Simulation summary

Hf(N(CH3)2)(NH2) adsorbed on Hf/N-terminated HfN(100)
functional: r²SCAN+rVV10//rev-vdW-DF2
remark: the same calculation in rev-vdW-DF2 missed its lab check; the program warned about an electronic state
formation energy (against Hf(s), CH4(g), NH3(g) and H2(g)): -0.68 eV

CHCHCHCHC adsorbed on Ir(211)
functional: RPBE//rev-vdW-DF2
remark: the same calculation in rev-vdW-DF2 missed its lab check
formation energy (against CH4(g) and H2(g)): 5.62 eV

SiClN(C(CH3)(NCH3))(CH3) on Ni/Si-terminated NiSi(111)
functional: optB88-vdW//rev-vdW-DF2
remark: the same calculation in rev-vdW-DF2 missed its lab check; some starts fell apart, so it may be short-lived
formation energy (against CH4(g), NH3(g), SiH4(g), HCl(g) and H2(g)): 1.20 eV

an O vacancy near the interface of amorphous Al2O3 on amorphous In3GaZn2O8, 1.4 Å into the amorphous Al2O3 from interface 2, at a site bonded to 3 Al, Fermi level at the VBM of amorphous In3GaZn2O8, against O2 molecules
functional: HSE
remark: one site in one model; includes a wider rearrangement of the stack; not converged with the cell's size; not checked against measurements
formation energy (charge +1): 3.75 eV

an O vacancy near the interface of orthorhombic Hf0.5Zr0.5O2(100) on amorphous SiO2, 5.7 Å into the orthorhombic Hf0.5Zr0.5O2 from interface 2, at a site bonded to 2 Hf + 1 Zr, Fermi level at the VBM of orthorhombic Hf0.5Zr0.5O2, against O2 molecules
functional: HISS
remark: one site in one model; a nearby site is lower; a lower state of another sort isn't counted; not checked against measurements
formation energy (charge +1): 2.17 eV

a-InGaZnO (In:Ga:Zn = 1:4:1) with one O atom replaced by N, site bonds in the undoped host: Ga–O 1.91 Å, Zn–O 1.92 Å, In–O 2.44 Å, EF = E_VBM + Eg, atomic references ½N2 and ½O2
functional: HSE06 (relaxed in HSE06)
remark: a learned potential made the glass; not checked against measurements, and a related check on crystals missed; one site in one model
formation energy (charge +1): 5.39 eV
formation energy (charge 0): 4.36 eV
formation energy (charge -1): 3.24 eV

W(110) with adsorbed cyclo-CH(O)CHCHCHCH
functional: RPBE//rev-vdW-DF2
remark: the same calculation in rev-vdW-DF2 missed its lab check
formation energy (against H2O(g), CH4(g) and H2(g)): 5.41 eV

Al(CH2CHCH2)(C2H5) adsorbed on the Al/Ni termination of NiAl(110)
functional: r²SCAN+rVV10//rev-vdW-DF2
remark: the same calculation in rev-vdW-DF2 missed its lab check
formation energy (against Al(s), CH4(g) and H2(g)): 3.64 eV

near-interface V_O in a HfO2/SiO2/Si(001) heterostructure, 0.1 Å into the amorphous HfO2 from interface 2, the first interface of SiO2 with HfO2, at a site bonded to 2 Hf + 1 Si, Fermi level at the VBM of Si, against O2 molecules
functional: HISS
remark: one site in one model; the defect moves or rebonds away from this site; not checked against measurements
formation energy (charge +1): 5.88 eV

Ru(0001) with adsorbed Ru(CH2CHCH2)(CH2CCH2)
functional: r²SCAN+rVV10//rev-vdW-DF2
remark: the same calculation in rev-vdW-DF2 missed its lab check
formation energy (against Ru(s), CH4(g) and H2(g)): 5.26 eV

F on O's site in amorphous In-Zn oxide (In:Zn = 1:2), at an O site originally bonded to Zn at 2.02 Å, In at 2.09 Å, In at 2.13 Å, Zn at 2.22 Å, Fermi level at the conduction band minimum, against ½F2 and ½O2
functional: HSE
remark: a learned potential made the glass; not checked against measurements; one site in one model; may include the glass's own relaxation; the ion has left its site, so it's more like an interstitial near a neutral vacancy
formation energy (charge -1): -0.29 eV

adsorbed CH3N(CH3)CH2CH on Si-terminated CoSi2(111)
functional: rev-vdW-DF2
remark: this method missed its lab check
formation energy (against CH4(g), NH3(g) and H2(g)): 2.58 eV

RhCl adsorbed on Rh(111) precovered with 9.9 O per nm², 1.01 nm² cell
functional: optB88-vdW//rev-vdW-DF2
remark: the same calculation in rev-vdW-DF2 missed its lab check on clean surfaces; the layer rearranges into a higher form than its reference, and a lower one may exist; the search may have missed a lower arrangement of the layer
formation energy (against Rh(s), HCl(g) and H2(g)): 0.87 eV
change in adsorption energy from the clean surface (positive if weaker): 0.75 eV

CH3C(C)NC(CH3)NC(CH2)CH2 adsorbed on Cu(111)
functional: RPBE//rev-vdW-DF2
remark: the same calculation in rev-vdW-DF2 missed its lab check
formation energy (against CH4(g), NH3(g) and H2(g)): 13.92 eV

Ta(NH)I_ad on N-term. ε-TaN(10-11)
functional: r²SCAN+rVV10//rev-vdW-DF2
remark: the same calculation in rev-vdW-DF2 missed its lab check
formation energy (against Ta(s), HI(g), NH3(g) and H2(g)): -3.53 eV

CH3NH/HfSi(210) (Si termination, lattice parameters b < c < a)
functional: rev-vdW-DF2
remark: this method missed its lab check
formation energy (against CH4(g), NH3(g) and H2(g)): 0.15 eV